[PBE] Hf3Zr2N5 (R-3m), -0.5% biaxial strain in the (0001) plane: theoretical bandgap = 0.00 eV
[HSE06@PBE] rutile GeO2 (P42/mnm, #136), +3.38% shear strain between [110] and [001]: theoretical bandgap = 3.42 eV; vs experiment: unstrained GeO2 (rutile, P42/mnm): band gap 4.68 eV